DFT results

With RPBE//rev-vdW-DF2, we obtain for Al(CH3)3 adsorbed on Al-terminated θ-CuAl2(001) precovered with 1.6 hfac per nm² (1.83 nm² cell, hfac: hexafluoroacetylacetonate) (remark: the same calculation in rev-vdW-DF2 missed its lab check on clean surfaces; the surface itself rearranges) an adsorbate binding energy (negative = attractive) of -0.02 eV.